Calculated properties

| formula | space group | system | functional | remark | result |
|---|---|---|---|---|---|
| Si$_{2}$H$_{6}$* + Cl* → SiH$_{3}$SiH$_{2}$* + HCl* over Ru(0001) at an Cl precoverage of 5.9 per nm² | - | surface cell area 1.02 nm² | RPBE//rev-vdW-DF2 | an adsorbate has partly split; it may split as it lands; the barrier may be too high, as the path starts above the reactants' lowest state; a lower path, on which other bonds change too, may exist; the barrier may be too low, as DFT didn't follow the whole path | E$_{TS}$ − E$_{IS}$, with the reactants adsorbed separately as the initial state 1.90 eV |
| decomposition of NH$_{3}$* to NH$_{2}$* + H* over Ir(111) in the presence of coadsorbed cyclopentadienyl (Cp) at 1.2 nm⁻² | - | surface cell area 1.61 nm² | optB88-vdW//rev-vdW-DF2 | the same calculation in rev-vdW-DF2 missed its lab check on clean surfaces' barriers | reaction barrier measured from the adsorbed reactant 1.25 eV; reverse activation energy relative to the separately adsorbed products 0.99 eV |
| hydroxylated α-cristobalite SiO$_{2}$(101) (single silanols, 4.9 OH/nm²) | - | band of the Si-O stretch of OH bonded to Hf and Si (one mode per cell) at the reacting site before the step O-HfCl3* + H2Se → O-HfCl2(SeH)* + HCl (earlier: HfCl4 binds at O-H and loses Cl as HCl), cell area 1.6 nm² | rev-vdW-DF2 | not checked against measurements; less sure, as it couples to atoms that were held | IR band intensity per simulation cell (electric field along the surface normal) 47 km/mol |
| bare, distorted (100) surface of cubic TaN | - | surface Ta atom (bonded to 5 N, and to F of the adsorbate; 0.5 Å below the adsorbate-free surface's top heavy atom) beside reacted CH3F (split into CH3 (on Ta) and F (on Ta)), θ = 0.65 nm⁻² | r²SCAN ΔSCF on r²SCAN+rVV10 geometries | its lab check passed, but had no case like this; the thin slab distorts; the surface is metastable, as it has a lower form; the slab is probably too thin, so it may be 0.4 eV off; other products may be lower | Ta 4f7/2 relative binding energy (substrate line set to zero) 0.42 eV; initial-state component of the Ta 4f7/2 binding energy shift with respect to the substrate line 0.28 eV; final-state contribution to the Ta 4f7/2 core-level shift relative to the substrate peak 0.14 eV |
| oxygen interstitial (O_i) in a-In-Ga-Zn-O with In:Ga:Zn = 2:1:2 | - | site hosting a peroxide anion at net defect charge 0, cation–O distances 1.88 Å (Ga) and 2.24 Å (In) for one atom, 2.19 and 2.24 Å (both In) for the other, electron chemical potential at the CBM, ½O$_{2}$ reference state | r2SCAN | a learned potential made the glass; not checked against measurements, and a related check on crystals missed; one site in one model | formation energy in charge state 0 0.87 eV |
| ZrCp2Cl adsorbed on Al-terminated D023-ZrAl3(110) | - | - | rev-vdW-DF2 | some starts fell apart, so it may be short-lived | shortest Zr–Al bond length between adsorbate and surface 2.94 Å; shortest Cl–Al bond length between adsorbate and surface 2.47 Å; maximum Zr–C bond distance in the adsorbate 2.52 Å; d$_{max}$(C-C) within the adsorbate 1.43 Å; Zr–Cl bond length in the adsorbate 2.53 Å |
| monoclinic HfO2 | P21/c | S on O's site next to Sn on Hf's site, charge -1, spin 1/2, on the O site with 3 Hf at a mean 2.08 Å, about C1 symmetry, nucleus: O with 3 Hf at 2.14 to 2.22 Å, 1 Sn at 2.20 Å and 1 O at 2.46 Å, 2.2 Å from the atom with the most spin | DD-PBE0 on HSE06 geometries | this charge is never the stable one | isotropic ¹⁷O hyperfine constant A$_{iso}$ -125 MHz; ¹⁷O dipolar hyperfine coupling T (A∥ = a$_{iso}$ + 2T) -12.9 MHz; C$_{Q}$(¹⁷O) -1.08 MHz; spin density integrated over the atom's Voronoi cell 0.098 electrons |
| NF$_{3}$ adsorbed on the clean MgO(100) surface | - | non-dissociative adsorption, θ = 0.71 nm⁻² | rev-vdW-DF2//r²SCAN+rVV10 | not checked against measurements; at best metastable, as a reacted form is lower in r2SCAN+rVV10 | adsorption energy E$_{ads}$ (negative = exothermic) -0.22 eV |
| a-In–Ga–Zn–O with cation ratio In:Ga:Zn = 2:1:3 | - | Zn atom (neighbours O at 1.92, 2.09 and 2.13 Å; H at 1.54 Å; nearest metal Zn at 3.04 Å; 1.54 Å from the defect) at an O vacancy with one H 3.6 Å away (charge -1; as H on metal; the missing O was bonded to 1 In, 2 Ga and 1 Zn; the metals nearest to the vacant site are Ga at 1.3 Å, In at 1.7 Å, Zn at 2.7 Å, Ga at 3.1 Å and Zn at 3.3 Å) | r²SCAN ΔSCF | not checked against measurements; a learned potential made the glass; metals trap two of the electrons, and in HSE06 such forms are almost never as stable as charge +1; without the cell's charged background, about 0.2 eV higher per unit of positive charge | Zn 2p core-level binding energy shift relative to the Zn average in the defect-free film -0.06 eV |
| the aqueous cleavage of the Si-O bond of Si(OH)3-OSi(OH)2F (a cluster model of SiO2) by HF with H3O⁺ | - | 3 further explicit waters, etchant at 1 mol/L, its parts already together, associative path | LC-ωPBE-D3(BJ)/SMD//B3LYP-D4 | this method missed its lab check | relative Gibbs energy of the pre-reactive complex (25 °C, separated reactants as zero) 31.4 kJ mol⁻¹; ΔG‡(TS1) relative to separated reactants (Si–F formation + 2 H transfers, 25 °C) 65.4 kJ mol⁻¹; ΔG(INT1, adduct) at 25 °C relative to separated reactants 32.9 kJ mol⁻¹; Gibbs free energy of the second intermediate (adduct) relative to the separated reactants at 25 °C 50.8 kJ mol⁻¹; ΔG of the product complex vs. separated reactants (25 °C) 26.2 kJ mol⁻¹ |
| hydroxylated α-Al2O3(0001), with 15.3 bridging OH per nm² | - | reaction Cr(CO)6 → Cr(CO)5* + CO (neutral ligand's displacement), 1.37 nm² cell | transition-state theory on RPBE//r²SCAN+rVV10 | not checked against measurements; the saddle may be that of another motion | log10 r (r in s⁻¹ per free site), from the gas phase at 1 Torr and 100 °C -25.5; log10 r (r in s⁻¹ per free site), from the gas phase at 1 Torr and 200 °C -19.6; log10 r (r in s⁻¹ per free site), from the gas phase at 1 Torr and 300 °C -15.8; log10 r (r in s⁻¹ per free site), from the gas phase at 1 Torr and 400 °C -13.0 |
| a bilayer of GaSe-type Ga2SSe (Se-Ga-Ga-S from the bottom) on GaSe-type Ga2SSe (S-Ga-Ga-Se from the bottom) in AbbA BaaB stacking | - | sites lettered from the bottom, anions in capitals | LDA | not checked against measurements | interlayer spacing d (between the facing atomic planes) 3.157 Å; interlayer shear frequency ω$_{S}$ in the rigid-layer model 14.4 cm^-1; wavenumber of the rigid-layer breathing mode 28.0 cm^-1 |
| α-GaN | - | N self-interstitial neighboring Mn at the Ga position, charge 0, spin 5/2, about C1 symmetry, nucleus: Mn with 5 N at 1.89 to 2.07 Å, part of the defect and with the most spin | PBEsol on HSE06 geometries | transition-metal guests' couplings missed their lab check; a state with opposed spins is lower; not HSE06's ground state; the orbital term is left out, and may be large | A$_{iso}$(⁵⁵Mn) -72.7 MHz; A$_{aniso}$(⁵⁵Mn) (A∥ = A$_{iso}$ + 2A_aniso) -18.6 MHz |
| α-quartz GeO$_{2}$ | P3$_{1}$21 | Pt at the Ge position | HSE06 | - | E$_{ZPL}$ (hole capture, initial charge -1) 3.44 eV; relaxation energy for hole capture in charge state -1 1.00 eV; average phonon energy ⟨ħω⟩ for hole trapping at a defect of charge -1 68 meV; Huang–Rhys factor S (lower bound, hole capture, q = -1) 14.7; classical activation barrier to radiationless hole capture at a centre of charge -1 1.50 eV; emission maximum assuming radiative hole capture by a center of charge -1 2.45 eV |
| pristine (111) facet of Al | - | ordered monolayer of the phosphonic acid C12H11O3P (R-PO(OH)2 → RPO3H* + ½ H2, R = biphenyl-4-yl), coverage 4.15 molecules nm⁻², 2 per surface cell | BEEF-vdW on rev-vdW-DF2 geometries | this kind of calculation missed its lab check; such changes were mostly too negative; a thicker slab binds a little more weakly; a proton has passed between the heads, so the equation gives their average form | overlayer-induced change in work function ΔW -1.74 eV |
| NbN | Fm-3m | under a constant hydrostatic tension of 2 GPa, in tension along [111], other stresses relaxed, stress and strain counted from the hydrostatic state | r2SCAN | in r2SCAN the structure is unstable, or nearly so, even before it's strained | lateral strain in the [1-10] direction at 15% elongation -5.3 %; lateral strain in the [1-10] direction at 17.5% elongation -5.9 %; lateral strain in the [1-10] direction at 20% elongation -6.4 %; lateral strain in the [1-10] direction at 22.5% elongation -6.8 %; lateral strain in the [1-10] direction at 25% elongation -7.2 %; lateral strain in the [1-10] direction at 27.5% elongation -7.5 % |
| reaction Hf(CH3O)(MeCp)2(CH2)* → Hf(CH3O)(MeCp)2* + CH2* on Si-terminated HfSi(210) (axes b < c < a) | - | - | harmonic transition-state theory on r²SCAN+rVV10//rev-vdW-DF2 | the same calculation in rev-vdW-DF2 missed its lab check on barriers | log10(k$_{f}$/s⁻¹) at 200 °C 0.5; log10(k$_{f}$/s⁻¹) at 300 °C 2.7; log10(k$_{f}$/s⁻¹) at 400 °C 4.3; log10 of the reverse rate constant in s⁻¹ at 300 °C, per site at unit coverages 1.4 |
| HfO$_{2}$:Ca (Pca2₁, 6.25% cation-site substitution, 3.12% of O sites vacant for charge balance) | - | epitaxially strained to the (111) plane of the polar phase at -2% biaxial strain, in its own lowest-energy orientation, single Hf$_{30}$Ca$_{2}$O$_{62}$ SQS | PBEsol | not checked against measurements | shortest lattice parameter of the pseudocubic cell 4.987 Å; intermediate pseudocubic lattice parameter 5.057 Å; max(a$_{pc}$, b$_{pc}$, c$_{pc}$) 5.193 Å |
| amorphous InGaZnO$_{4}$ with 12.0 HBr nm⁻² adsorbed on the clean surface | - | 1.16 nm² surface cell | r²SCAN+rVV10 | a rebuilt layer, which a real surface needn't reach; from a provisional projection; one patch of a glass that a learned potential made | arithmetic mean of the H-O ICOHP over added H atoms bonded to 1 O -8.89 eV; mean ICOBI per H–O bond, added H with 1 O neighbours 0.72 |
| reaction RhCp(CO)2* + O* → Rh(cyclo[CCHCHCHCH])(CO)2* + OH* on Rh(100) | - | - | RPBE//rev-vdW-DF2 | this method puts whole depositions too far uphill; an adsorbate's ring lies on the surface, and has nearly left its metal | Δ$_{r}$E for separately adsorbed species -0.81 eV |
| non-crystalline In-Ga oxide of metal composition In:Ga = 1:5 | - | In atom (bonded to 6 O; 3.90 Å from the defect) at an O vacancy (charge 0; the missing O was bonded to 3 Ga; nearest metals Ga at 1.9 Å, Ga at 2.2 Å, Ga at 2.4 Å, Ga at 2.6 Å and Ga at 3.9 Å) | LAK on r²SCAN geometries | such values missed their lab check, which had only other elements; a learned potential made the glass; the sign means little, as η is near 1 | ¹¹⁵In quadrupolar coupling constant C_Q 147 MHz |
| Hf | P6$_{3}$/mmc | Na solute | r2SCAN | this method missed its lab check on differences between solutes | activation energy for vacancy-mediated diffusion at equilibrium, referenced to the most stable site 3.46 eV |
| bare rutile SnO2(110) | - | ordered monolayer of the amine C8H19N (R-NH2 → RNH2*, R = octyl), 3.11 molecules per nm², 2 per cell | rev-vdW-DF2 | this kind of calculation missed its lab check; sensitive to the slab's thickness | ML thickness (top atom of uncoated substrate to top atom of film, leaving out H) 6.2 Å |
| c-In$_{2}$O$_{3}$ | - | Zn at the In position neighboring Hf at the In position, charge +1, spin 1/2, on the In site with 6 O at a mean 2.19 Å and the In site with 6 O at a mean 2.19 Å, about C1 symmetry, nucleus: In with 6 O at 2.12 to 2.34 Å, 4.77 Å from the atom with the most spin | DD-PBE0 on HSE06 geometries | a lower, rearranged state exists | e²Qq/h of ¹¹⁵In -119 MHz; spin density integrated over the atom's Voronoi cell -0.002 electrons |
| Si_Ga near the a-Al$_{2}$O$_{3}$/a-InGaZnO$_{4}$ interface | - | a-InGaZnO$_{4}$ side, 0.3 Å from interface 2, site with 5 O nearest neighbors | HSE06 | one site in one model; involves a charge at which the stack's own anions bond to each other; not converged with the cell's size; an unsure charge correction; this method missed its lab check; includes rebonding | mass-weighted structural difference between the equilibrium geometries in charge states +3 and +1 20.6 amu^½ Å |
| AlTiN$_{2}$ | I4$_{1}$/amd | Cl bound to the N vacancy, Cl next to 3 Al, 3 Ti and 2 N | RPBE on rescaled r²SCAN geometries | not checked against measurements; the small cell strains the interstitial, raising its energy | binding energy E$_{b}$ between the vacancy and the Cl interstitial (zero-point vibrations omitted, positive if binding is favourable) 5.67 eV; Cl–vacancy binding energy (relative to interstitial Cl, positive for attraction, with r2SCAN ZPE correction) 5.67 eV |
| hydrogen interstitial (H_i) in a-In-Sn-Zn-O with In:Sn:Zn = 4:1:1 | - | S2 (150-atom structural model) | DD-PBE0 + transition-state theory with r²SCAN prefactors | a learned potential made the glass; the activation energy is too high, to judge by measurements on In-Ga-Zn oxides | activation energy of the defect diffusion coefficient, charge +1, 100–400 °C 1.13 eV; log10 D$_{0}$ (cm²/s), q = +1, 100–400 °C -1.4 |
| monoclinic HfO2(001) on amorphous SiO2 | - | O atom (bonded to 3 Si at 1.77 to 1.88 Å; 2.2 Å from the defect's centre; 2.6 Å into the amorphous SiO2 from the interface) at an O vacancy (charge +2; 4.6 Å into the amorphous SiO2 from the interface) in a stack | r²SCAN ΔSCF on HSE06 geometries | atoms' shifts narrowly missed their lab check; one small model of the interface | O 1s CLS vs. the same atom with the defect absent 3.09 eV |
| A-type La$_{2}$O$_{3}$ | - | O vacancy neighboring Al at the La position, charge -1, spin 1/2, on the O site with 4 La at a mean 2.39 Å, about Cs symmetry, nucleus: O with 4 La at 2.33 to 2.43 Å, 2.43 Å from the atom with the most spin, mean of 2 alike | HSE06 | - | ¹⁷O A-tensor eigenvalue of smallest magnitude 1.38 MHz; intermediate-magnitude principal value of the ¹⁷O hyperfine tensor 1.69 MHz; ¹⁷O HFC principal value A$_{ii}$ (greatest in magnitude) -10.2 MHz; core-polarization contribution to the ¹⁷O isotropic hyperfine coupling constant 2.69 MHz |
| TiN | Fm-3m | ordered substitutional alloy with Cr occupying 1/8 of the Ti sites, neutral Ti7CrN8 cell of symmetry Fm-3m | r2SCAN | - | lattice constant a$_{avg}$ expressed for the parent unit cell 4.221 Å; Cr site moment, m(Cr) 2.18 Bohr magnetons |
| rupture of the Si–N linkage of Si(CH$_{3}$)(NH$_{2}$)$_{2}$-NHSiH$_{3}$ (a molecular model of SiCN) on attack by HF together with HCl in water | - | 1 M pre-complexed etchant, +3 explicit H2O, associative route | LC-ωPBE-D3(BJ)/SMD//B3LYP-D4 | this method missed its lab check; no saddle was found, so a constrained structure stands in for it | Gibbs free energy of the fourth transition state (Si-N bond cleavage) relative to the separated reactants at 25 °C -69.7 kJ mol⁻¹ |
| bare NiAl(110) | - | ordered monolayer of the phosphonic acid C6H7O3P (R-PO(OH)2 → RPO3H* + ½ H2, R = phenyl), 3.46 molecules per nm², 2 per cell | BEEF-vdW on rev-vdW-DF2 geometries | this kind of calculation missed its lab check; such changes were mostly too negative | overlayer-induced change in work function ΔW -1.81 eV |